Calculated properties

Calculations on the point defect v_In× (next to 4 P) in In2GaP2As (P3m1) (24-atom cell, from the pure elements) with LDA (remark: doubtful) yield a formation energy of 3.78 eV.
With AM05, we obtain for the point defect O_i× in MoP (P3m1) (under +1.2% of biaxial strain in the (0001) plane, 36-atom cell) a density of states within about 0.4 eV of the Fermi level of 0.399 states/eV per atom.
With PBE, we obtain for the point defect Ge_In (site 1 of 2) in In2CuAgTe4 (I-4) (1 in 8) (remark: doubtful) a net spin moment of the cell of 0.494 μB and a largest spin moment on one atom of 0.042 μB.
Calculations on NiSbS(001) (P213) (5.9 Å film) with PBEsol yield a surface energy of 0.66 J/m².
Calculations on the (100) surface of La2BiO2 (I4/mmm) (4.1 Å film) with PBE yield a theoretical band gap of 0.00 eV.
Calculations on Ga3PAs2(11-20) (P3m1) (5.9 Å film) with PBE0@PBE yield a theoretical band gap of 1.53 eV.
Calculations on hexagonal diamond Si(11-20) (5.7 Å film, hydrogen-capped) with PBEsol yield an electron affinity of 3.11 eV.
With PET-OMat-S (machine-learned potential), we obtain for the (10-10) surface of YNiAl (P-62m) (18.1 Å film) a surface energy of 1.39 J/m².
With PBEsol, we obtain for the (11-20) surface of Ti2Pt2GeSi (R3m) (10.4 Å film) (remark: doubtful: the gap is so narrow that the bands may be crossed or inverted) a theoretical band gap of 0.14 eV.
Calculations on the point defect Fe_Mn in MnS (R-3m) (1 in 14) with PBEsol+U yield a net spin moment of the cell of 1 μB and a largest spin moment on one atom of 4.480 μB.
Calculations on the (001) surface of C54 TiSi2 (Fddd) (12.7 Å film) with PBEsol yield a density of states within about 0.2 eV of the Fermi level of 0.563 states/eV per atom.
Calculations on Co2W2BAs (Pmn21) with MACE-MPA-0 (machine-learned potential) yield a volume of 11.7 Å³ per atom.
Calculations on a sheet of Zr3TiSe8 (Pmm2) (2 layers) with vdW-DF-C09 (remark: doubtful) yield an ionization potential of 5.87 eV.
With rev-vdW-DF2, we obtain for InAlO3(10-10) (P63/mmc) (8.5 Å film) (remark: doubtful: it includes the strain energy of another functional's geometry) a surface energy of 1.14 J/m².
Calculations on a (010)-oriented surface of thenardite (Na2SO4) (7.1 Å film) with WC yield an ionization potential of 6.07 eV.
Calculations on the point defect In_Al× in AlInSb2 (Pmn21) (32-atom cell, from the pure elements) with PET-OMat-S (machine-learned potential) yield a formation energy of 0.05 eV.